Computed values

Hf2ZrSSe5 [P3m1, trigonal]
functional: GW (G₀W₀@PBE)
calculated band gap: 1.1 eV

Sn3CdO4 [P4mm, tetragonal], same cell size and shape as MgSn3O4
functional: LDA
remark: doubtful: the gap is so narrow that the bands may be crossed or inverted
calculated band gap: 0.1 eV